1. Ba3Al5 in P63/mmc, hexagonal, Ge incorporated on the Al sublattice (GeAl) (3-fold site), 1 out of 20: rVV10 near-Fermi-level density of states (DOS, window half-width ≈ 0.4 eV) 0.484 states/eV per atom